DFT results

LAK on r2SCAN geometries gives an O atom (bonded to 4 In; 2.96 Å from the defect) at interstitial H (charge +1; as a hydroxyl; nearest metals In at 2.6 Å, In at 2.7 Å, In at 2.7 Å, Ga at 2.9 Å and In at 3.0 Å) in amorphous 10:1:1 indium-gallium-zinc oxide (remark: such values missed their lab check; a learned potential made the glass) a C_Q(¹⁷O) of 1.52 MHz.
r²SCAN gives an O atom (bonded to 1 Ga and 3 Zn at 1.83 to 2.07 Å) in Ga-Zn-O in the amorphous phase (Ga:Zn at. ratio 1:1) (sample 1, generated by quenching, no defect introduced) (remark: such values missed their lab check; a learned potential made the glass) a C_Q(¹⁷O) of 2.76 MHz and an electric field gradient asymmetry parameter of 0.74.
HSE06 on r2SCAN geometries gives an O atom (bonded to 1 In and 2 Zn; to 1 In and 3 Zn without the defect; 3.03 Å from the defect) at an O vacancy holding one H (charge +1; as H on metal; the missing O was bonded to 1 In and 3 Zn; nearest metals Zn at 1.9 Å, Zn at 1.9 Å, Zn at 2.5 Å, In at 2.7 Å and In at 3.3 Å) in In-Zn-O in the amorphous phase (In:Zn at. ratio 1:3) (remark: such values missed their lab check; a learned potential made the glass; the structure isn't a minimum in HSE06) a C_Q(¹⁷O) of -5.29 MHz.
r²SCAN gives an O atom (bonded to 2 In and 1 Zn; 3.56 Å from the defect) at interstitial H (charge +1; as a hydroxyl; nearest metals In at 2.6 Å, In at 2.6 Å, In at 3.0 Å, Ga at 3.0 Å and Zn at 3.3 Å) in amorphous InGaZnO4 of low density (4.75 g/cm³) (remark: such values missed their lab check; a learned potential made the glass) a C_Q(¹⁷O) of 4.91 MHz and an electric field gradient asymmetry parameter of 0.19.